Computed values

HSE06 predicts that Ta on Hf's site next to interstitial H in monoclinic HfO2 in P21/c (charge +1, spin 1/2, about C1 symmetry, nucleus: Hf with 7 O at 2.04 to 2.24 Å, 3.37 Å from the atom with the most spin) (remark: hardly checked against measurements for such a metal; this charge is never the stable one; the isotropic part lacks core polarization) has an isotropic component of the ¹⁷⁷Hf hyperfine tensor of 23.1 MHz and a ¹⁷⁷Hf anisotropic hyperfine parameter b (A∥ = a + 2b) of -0.52 MHz.
RPBE on r2SCAN geometries gives the recoil ejection of OH from the surface of α-cristobalite SiO<sub>2</sub>(101) with trimethylsiloxy and OH coverages of 2.4 and 2.4 nm⁻² (entire OH fragment knocked perpendicularly away from the surface, initially held by 1 O–Si bond with its O atom 4.38 Å lower than the highest atom, lateral cell area 1.63 nm², 0 K) (remark: not checked against measurements) a rigid separation energy of neutral OH from the surface (no atoms relaxed) of 5.58 eV.
r2SCAN on r2SCAN+rVV10 geometries gives a surface Ta atom (bonded to 10 Ta, and to 3 C of the adsorbate; 0.2 Å above the adsorbate-free surface's top heavy atom) beside the adsorbed product of the step RuCp2 → Ru(C5H5)* + C5H5* on bare Ta(110) (coverage 0.81 per nm²) (remark: the product may have lower forms) a Ta Bader charge (ground state) of 0.42 e and a net Bader charge of the core-ionized tantalum atom, core-hole charge included of -0.32 e.
r2SCAN gives an O atom (bonded to 1 In and 2 Ga; 3.14 Å from the defect) at an O vacancy holding two H (charge 0; as two H on metals; the missing O was bonded to 2 In and 1 Ga; nearest metals Ga at 1.9 Å, Ga at 2.7 Å, In at 2.9 Å, Ga at 3.2 Å and In at 3.3 Å) in amorphous In-Ga oxide (In:Ga = 1:2) (remark: not checked against measurements; a learned potential made the glass; with the core hole its sign may differ) an initial-state ΔBE(O 1s) vs. the O mean in the defect-free film of 0.37 eV and a defect-induced initial-state shift in the O 1s binding energy of the same atom of -0.20 eV.